Simulation summary

According to PBE+D3, a neutral Ga-on-P antisite in Ga3AlPAs3 in Pm (32-atom cell) (remark: doubtful) has a net spin moment of the cell of 0.271 μB and a largest spin moment on one atom of 0.033 μB.